BaCa<sub>2</sub>Cu<sub>2</sub>N<sub>2</sub>Sr (#38) was studied in GGA-PBEsol, where its cell volume per atom equals 21.6 A^3/atom.
Within HSE, Ta2WAl (P4/mmm) is found to have a cell volume per atom of 16.8 A^3/atom.